DFT-PBEsol predicts that IrCu intermetallic (R-3m) has a density of electronic states g(E) within roughly 0.4 eV on either side of the Fermi level of 0.986 states/eV per atom.
revPBE gives a cadmium atom occupying an aluminum lattice site (next to 6 Al, 2 Cu and 3 Ni) in NiCuAl3 intermetallic (P3m1) (1 in 18) (remark: doubtful) a density of electronic states g(E) within roughly 0.4 eV on either side of the Fermi level of 0.206 states/eV per atom.
rev-vdW-DF2 gives a two-dimensional crystal of V2MoReS8 (vanadium molybdenum rhenium sulfide) (remark: doubtful) a density of electronic states g(E) within roughly 0.4 eV on either side of the Fermi level of 0.303 states/eV per atom.
rev-vdW-DF2 predicts that a zinc atom occupying an aluminum lattice site (next to 8 Al and 4 Nb) in TiNbAl6 intermetallic (P4/mmm) (1 in 24) has a density of electronic states g(E) within roughly 0.4 eV on either side of the Fermi level of 0.365 states/eV per atom.
WC predicts that Zr2CN (Pm) has a density of electronic states g(E) within roughly 0.4 eV on either side of the Fermi level of 0.358 states/eV per atom.
DFT-PBE gives CoNiSi4 (cobalt nickel silicide) (C2/m) a density of electronic states g(E) within roughly 0.4 eV on either side of the Fermi level of 0.176 states/eV per atom.
DFT-r2SCAN gives Hg substituting for Au in AuAg3In (R3m) (under +1.5% of biaxial strain in the (0001) plane, 25% Hg) a density of electronic states g(E) within roughly 0.4 eV on either side of the Fermi level of 0.290 states/eV per atom.
DFT-PBEsol gives PtSeTe (P3m1) a density of electronic states g(E) within roughly 0.4 eV on either side of the Fermi level of 0.325 states/eV per atom.
DFT (LDA) gives PdSe2 (palladium selenide) (Pa-3) a density of electronic states g(E) within roughly 0.4 eV on either side of the Fermi level of 0.555 states/eV per atom.
DFT-PBE predicts that neutral silicon on the manganese site in CaMnSi (calcium manganese silicide) (P4/nmm) (24-atom cell) has a density of electronic states g(E) within roughly 0.4 eV on either side of the Fermi level of 0.692 states/eV per atom, a spin polarisation in the vicinity of the Fermi level of -15.13 %, a net spin magnetization integrated over the cell of 13.93 μB and a highest spin magnetic moment among all atomic sites of 2.198 μB.
rev-vdW-DF2 gives a neutral H interstitial in Ni2SbTe2 (P63/mmc) (30-atom cell) a density of electronic states g(E) within roughly 0.4 eV on either side of the Fermi level of 0.523 states/eV per atom.
DFT-PBEsol gives B substituting for C (next to 4 Hf, 1 Nb and 1 Ta) in HfTaNbC3 (I4mm) (16.7% B) a density of electronic states g(E) within roughly 0.4 eV on either side of the Fermi level of 0.320 states/eV per atom.
DFT-PBEsol predicts that substitutional iron in Rh (3.7% Fe) has a density of electronic states g(E) within roughly 0.4 eV on either side of the Fermi level of 1.339 states/eV per atom, a spin polarisation in the vicinity of the Fermi level of 5.77 %, a net spin magnetization integrated over the cell of 2.114 μB and a highest spin magnetic moment among all atomic sites of 2.722 μB.
DFT (LDA) gives SrPt3O4 (strontium platinum oxide) (Pm-3n) a density of electronic states g(E) within roughly 0.4 eV on either side of the Fermi level of 0.228 states/eV per atom.
DFT-PBEsol gives a selenium atom occupying a sulfur lattice site in Pd4S (palladium sulfide) (P-421c) (1 in 8) a density of electronic states g(E) within roughly 0.4 eV on either side of the Fermi level of 0.568 states/eV per atom.
DFT-PBE gives Y2ScSb3 (yttrium scandium antimonide) (Immm) a density of electronic states g(E) within roughly 0.4 eV on either side of the Fermi level of 0.184 states/eV per atom, an intraband plasma frequency ω_p (isotropic average) of 2.594 eV, a direction-averaged ρλ of 51.04 10⁻¹⁶ Ω m² and an YSb–ScSb mixing energy (Fm-3m endmembers as reference) of 15.56 meV per atom.
DFT-r2SCAN gives TaNbN2 (Cm) a density of electronic states g(E) within roughly 0.4 eV on either side of the Fermi level of 0.069 states/eV per atom.
DFT-PBE predicts that a neutral Nb-on-Zr antisite (site 2 of 2) in Zr3NbC4 (R-3m) (32-atom cell) has a density of electronic states g(E) within roughly 0.4 eV on either side of the Fermi level of 0.262 states/eV per atom.
DFT-PBEsol gives a neutral oxygen interstitial in BaSrNb2O6 (barium strontium niobium oxide) (Fm-3m) (30-atom cell) a density of electronic states g(E) within roughly 0.4 eV on either side of the Fermi level of 0.221 states/eV per atom.
DFT-PBEsol predicts that a neutral silicon vacancy defect in FeCo2Si (iron cobalt silicide) (Fm-3m) (32-atom cell) has a density of electronic states g(E) within roughly 0.4 eV on either side of the Fermi level of 0.607 states/eV per atom, a spin polarisation in the vicinity of the Fermi level of -26.10 %, a net spin magnetization integrated over the cell of 41.62 μB and a highest spin magnetic moment among all atomic sites of 2.745 μB.
GFN1-xTB (tight binding) predicts that a neutral sulfur vacancy defect in TiSeS (P-3m1) (24-atom cell) (remark: doubtful: it relaxed to a cell whose proportions differ from the given one's by over 8%) has a density of electronic states g(E) within roughly 0.4 eV on either side of the Fermi level of 0.990 states/eV per atom.
DFT-r2SCAN predicts that WTi4C5 (tungsten titanium carbide) (R-3m) has a density of electronic states g(E) within roughly 0.4 eV on either side of the Fermi level of 0.227 states/eV per atom.
DFT-PBE predicts that TaNb4N5 (P-6m2) has a density of electronic states g(E) within roughly 0.4 eV on either side of the Fermi level of 0.112 states/eV per atom.
DFT-PBE gives Pt2Ni3 intermetallic (C2/m) a density of electronic states g(E) within roughly 0.4 eV on either side of the Fermi level of 1.463 states/eV per atom, a spin polarisation in the vicinity of the Fermi level of -49.96 % and a highest spin magnetic moment among all atomic sites of 0.740 μB.
LAK gives a neutral Zr vacancy in ZrSiO (P4/nmm) (24-atom cell) a density of electronic states g(E) within roughly 0.4 eV on either side of the Fermi level of 0.157 states/eV per atom.
DFT-r2SCAN predicts that a two-dimensional crystal of VSe2 (vanadium selenide) has a density of electronic states g(E) within roughly 0.4 eV on either side of the Fermi level of 0.472 states/eV per atom.
DFT-PBE gives an arsenic atom occupying a germanium lattice site (site 1 of 2) in Si2CGe (Cm) (25% As) a density of electronic states g(E) within roughly 0.4 eV on either side of the Fermi level of 0.142 states/eV per atom.
DFT-r2SCAN predicts that epsilon-TiH2 (I4/mmm) (under +1.6% of biaxial strain in the (001) plane) (remark: doubtful: the average over energy may be far from the value at the Fermi level itself, and can even change the other way) has a density of electronic states g(E) within roughly 0.4 eV on either side of the Fermi level of 0.300 states/eV per atom.
DFT-PBEsol gives Cu3O4 (Fd-3m) a density of electronic states g(E) within roughly 0.4 eV on either side of the Fermi level of 0.899 states/eV per atom, a spin polarisation in the vicinity of the Fermi level of 18.20 % and a highest spin magnetic moment among all atomic sites of 0.475 μB.
PW91 predicts that a copper atom occupying a magnesium lattice site (11-fold site) in Mg3Au intermetallic (P63/mmc) (under -0.8% of biaxial strain in the (0001) plane, 1 in 24) has a density of electronic states g(E) within roughly 0.4 eV on either side of the Fermi level of 0.310 states/eV per atom.
DFT-PBE gives neutral gallium on the aluminum site (site 2 of 2) in InGaAl2Se6 (indium gallium aluminum selenide) (R3) (40-atom cell) (remark: doubtful) a density of electronic states g(E) within roughly 0.4 eV on either side of the Fermi level of 0.026 states/eV per atom.
DFT-PBEsol predicts that a niobium atom occupying a tantalum lattice site in TaW2MoN4 (tantalum tungsten molybdenum nitride) (P-3m1) (1 in 4) has a density of electronic states g(E) within roughly 0.4 eV on either side of the Fermi level of 0.418 states/eV per atom.